4H-SiC in P6₃mc, #186, oxygen in an interstitial position, 4H polytype, charge -1, spin 1/2, about Cs symmetry, nucleus: C with 4 Si at 1.86 to 1.87 Å, 1.86 Å from the atom with the most spin, mean of 2 alike by r2SCAN on HSE06 geometries (remark: this charge is never the stable one; probably depends on the cell's size; in a test radical the isotropic part was over 25% off the all-electron value) -> carbon-13 contact hyperfine coupling 36.0 MHz, dipolar ¹³C hyperfine coupling constant T (A∥ = a_iso + 2T) 0.90 MHz